When O interstitial in a TiN(111)/monoclinic HfO₂(001)/TiN(111) stack (at interface 2, 1.3 Å away from the last atomic plane of the electrode, 6.3×10¹³ cm⁻²) is calculated with PBEsol (remark: one site in one model; the oxide holds a little charge at the Fermi level; only its sign was checked against measurements), the ΔΦe, positive for increasing effective work function is -0.01 eV. When interstitial oxygen in an a-ZrO₂ stack contacted on both sides by TiN(001) electrodes (at interface 2, 2.0 Å away from the last atomic plane of the electrode, 8.6×10¹³ cm⁻²) is calculated with LAK (remark: one site in one model; the defect moves or rebonds away from this site; includes a wider rearrangement of the stack; the oxide holds a little charge at the Fermi level; only its sign was checked against measurements), the ΔΦe, positive for increasing effective work function is 0.00 eV.